1. neutral Lu atom interacting with a second neutral Lu atom in vacuum, lowest state identified, spin-unrestricted SCF: scalar-relativistic r2SCAN (remark: spin-contaminated, so the true ground state's may differ) number of spin-up minus spin-down electrons with the atoms 2.2 Å apart 0.00, number of spin-up minus spin-down electrons with the atoms 2.6 Å apart 2